At the DFT (r2SCAN) level, Pt$_5$Zn$_6$ [No. 71] shows a DOS near E$_F$ (about ±0.4 eV) of 0.227 states/eV per atom.